orthorhombic HfSi2O6 in No. 21 by GGA-PBE → computed band gap 4.93 eV